GeCSi$_{3}$ [Cm, No. 8]
functional: AM05
remark: doubtful: it includes the strain energy of another functional's geometry
alloy formation enthalpy from the Cm parent compounds Ge$_{2}$Si$_{3}$ and C$_{2}$Si$_{3}$: -2.985 meV per atom